Compound; Symmetry; Case; Functional; Remark; Result
gas-phase reaction Sn(OEt)2 → SnH(OEt) + MeCHO; -; -; ωB97M-V//PBE0-D3(BJ); not checked against measurements; "298 K reaction enthalpy 149.2 kJ/mol; reaction Gibbs free energy at 298 K and 1 bar 98 kJ/mol; reaction Gibbs free energy at 500 K and 1 bar 60 kJ/mol; reaction Gibbs free energy at 700 K and 1 bar 22 kJ/mol"
ionizing collision of an electron with a free CaCl molecule yielding Ca + Cl⁺ + 2e; -; -; PBE0-D3(BJ)//ωB97X-D3(BJ); not checked against measurements; thermodynamic threshold (T = 0 K) 17.27 eV
(0001)-oriented AlN whose top aluminum layer is 75% OH-capped and 25% H2O-capped; -; etch step *Al + *OH + HF(g) + HF(g) → *Al-F + HF(g) + H2O(g) (HF turning OH into H2O, with a second HF as the proton's relay), supercell cross-section 1.00 nm²; r²SCAN+rVV10; "one edge is a state of the slab's back; other bonds change too; the polar slab has an unscreened field; the surface is metastable, as it has a lower form"; "vacuum-aligned highest occupied level of the product slab, free of gaseous products -6.93 eV; lowest unoccupied energy level of the slab relative to vacuum after the reaction step and removal of any gaseous product -3.57 eV"
wurtzite GaN; P63mc; Cu on Ga's site, net spin 3 μB at charge +1 and 2 μB at charge 0; DD-r²SCAN; such values missed their lab check; photoluminescence linewidth at 0 K for recombination of a conduction-band electron with the defect in charge state +1 0.35 eV
amorphous oxide of In and Zn in the atomic ratio 1:3; -; "O atom (bonded to 5 Zn; to 4 Zn without the defect; 2.64 Å from the defect) at an O vacancy (charge 0; the missing O was bonded to 1 In and 3 Zn; nearest metals Zn at 1.7 Å, In at 1.9 Å, Zn at 1.9 Å, Zn at 2.2 Å and Zn at 3.0 Å)"; r2SCAN; "such values missed their lab check; a learned potential made the glass; it may ionize in a larger cell"; "C_Q(¹⁷O) -2.91 MHz; η (EFG) 0.85"
an O vacancy in amorphous In-Ga oxide (In:Ga = 1:5); -; 180-atom sample no. 5; DD-PBE0; "a learned potential made the glass; not checked against measurements; corrected for the glass's own relaxation"; Ec − E(+2/0), lowest-energy site for each charge state 0.67 eV
gas-phase reaction Sn(OEt)4 + H2S → Sn(OEt)3(SH) + EtOH; -; -; transition-state theory on CCSD(T)//PBE0-D3(BJ); "not checked against measurements; the barrier from the reactants' complex may be much higher"; "common logarithm of the pseudo-unimolecular rate constant in s⁻¹ at 200 °C with the co-reactant at 100 Pa 0.7; common logarithm of the pseudo-unimolecular rate constant in s⁻¹ at 300 °C with the co-reactant at 100 Pa 0.9; common logarithm of the pseudo-unimolecular rate constant in s⁻¹ at 400 °C with the co-reactant at 100 Pa 1.1"
anatase TiO2 with 1 Sb for Ti and 1 N for O in 8 formula units; -; lowest arrangement found, stress-free; r²SCAN+rVV10; "this method missed its lab check; these methods wrongly put other TiO2 phases below rutile"; total energy with respect to the rutile phase 39.0 meV per formula unit